When a neutral Sc vacancy in ScGe2 (C2/c) (48-atom supercell, Ge-rich conditions) is calculated with MACE-MPA-0 (machine-learned potential), the formation energy is 1.42 eV.

When AgPdSr2 (Fm-3m) is calculated with PBEsol, the volume is 26.2 Å³ per atom.

When Te-site I (site 2 of 3) in Pd2PtTe6 (P-3m1) (substitution level 1/24) is calculated with r2SCAN+SOC, the density of states within about 0.4 eV of the Fermi level is 0.458 states/eV per atom.

We ran MS-B86bl on D019 InTi3 (P6_3/mmc) (remark: doubtful: the average over energy may be far from the value at the Fermi level itself, and can even change the other way) and found that its density of states within about 0.4 eV of the Fermi level is 1.187 states/eV per atom.

When ordered Sn0.2Ge0.8S0.4Te0.6(11-20) surface (R3m) (slab thickness = 4.1 Å) is calculated with r²SCAN, the ionization energy is 5.04 eV.

When TaHf2Te6 (C2/m) is calculated with r2SCAN+D3(BJ), the volume is 30.0 Å³ per atom.

We ran HSE06 on P substituting for O (site 2 of 4) in Cu3V2O8 (P21/c) (1 in 16) (remark: not the ground state) and found that its computed gap between filled and empty levels is 0.498 eV, its net spin moment of the cell is 3 μB and its largest spin moment on one atom is 0.731 μB.

We ran r²SCAN on Ag-site Sb in delafossite InAgO2 (R-3m) (substitution level 1/7) and found that its net spin moment of the cell is 2 μB.

When the (11-20) surface of CsRbO (R3m) (8.2 Å film) is calculated with r²SCAN, the ionization energy is 1.97 eV.

When NaSbSeS (P2/m) is calculated with HSE06+BSE, the median energy of the optical transitions is 3.283 eV.

When SnCuZr (P-6m2) is calculated with PET-MAD-S 1.6 (machine-learned potential), the shear modulus (Hill average) is 54.92 GPa, the Young's modulus (Hill average) is 140.8 GPa, the elastic constant C11 is 181.0 GPa, the elastic constant C12 is 88.48 GPa, the elastic constant C13 is 70.76 GPa and the elastic constant C33 is 154.0 GPa.

When a neutral Co vacancy in Sn2AgAuCo (P3m1) (supercell of 30 atoms) is calculated with PBEsol (remark: doubtful), the net spin moment of the cell is 0.000 μB.

We ran PBEsol on a neutral Rh vacancy in ZnRhSb (F-43m) (supercell of 24 atoms) and found that its density of states within about 0.4 eV of the Fermi level is 0.550 states/eV per atom.

We ran PBEsol on PdPtSi2(010) surface (Pmc2_1) (slab thickness = 18.0 Å) and found that its density of states within about 0.2 eV of the Fermi level is 0.427 states/eV per atom.

When neutral Ga on the Ru site in GaRuSr2 (R3m) (supercell size: 28 atoms, reference: pure elements) is calculated with MACE-MPA-0 (machine-learned potential), the formation energy is -0.62 eV.

We ran PBEsol on Nb substituting for W in LuWO4 (P2/c) (1 in 4) and found that its density of states within about 0.4 eV of the Fermi level is 0.416 states/eV per atom.

When neutral Ni on the Co site in Ni2CoRb2S4 (Fmmm) (supercell of 36 atoms) is calculated with r2SCAN+rVV10, the net spin moment of the cell is 3 μB and the largest spin moment on one atom is 1.063 μB.

When neutral P on the Be site in BeSr2P2 (Cmc2_1) (supercell of 30 atoms) is calculated with PBEsol, the density of states within about 0.4 eV of the Fermi level is 0.146 states/eV per atom.

When V3Sr2BaO9 (P-3m1) is calculated with r2SCAN+D3(BJ) (remark: doubtful: it includes the strain energy of another functional's geometry), the formation energy is -3.04 eV per atom.

We ran MACE-MPA-0 (machine-learned potential) on Sn2NiFeV2 (I-42d) and found that its shear modulus (Hill average) is 34.14 GPa, its Young's modulus (Hill average) is 93.89 GPa, its elastic constant C11 is 204.8 GPa, its elastic constant C12 is 85.19 GPa, its elastic constant C13 is 82.51 GPa and its elastic constant C33 is 217.1 GPa.

We ran N12 on NiVGe(001) surface (P2_1/m) (slab thickness = 13.4 Å) and found that its work function is 4.16 eV.

When AlIn5P2As4 (P3m1) is calculated with DD-r2SCANH, the computed widest gap near the Fermi level is 1.013 eV and the computed gap between filled and empty levels is 1.013 eV.

When a neutral La vacancy in ordered LaNi2Ge0.5Si1.5 (P-4m2) (supercell of 30 atoms) is calculated with AM05, the density of states within about 0.4 eV of the Fermi level is 0.634 states/eV per atom.

When a neutral Sc vacancy in ordered Sc0.4In0.4Ga0.2N (R-3m) (supercell size: 30 atoms, reference: pure elements) is calculated with r²SCAN, the formation energy is 9.40 eV.